First-principles data

| crystal | theory | remark | log10 of the per-collision reaction probability at 100 °C in the high-pressure limit | log10 of the per-collision reaction probability at 200 °C in the high-pressure limit | log10 of the per-collision reaction probability at 300 °C in the high-pressure limit | log10 of the per-collision reaction probability at 400 °C in the high-pressure limit |
|---|---|---|---|---|---|---|
| the gas-phase ligand exchange TaBr5 + GeH4 → TaHBr4 + GeH3Br | transition-state theory with Eckart tunneling on ωB97M-V//ωB97X-D3(BJ) | not checked against measurements | -15.2 | -12.8 | -11.3 | -10.1 |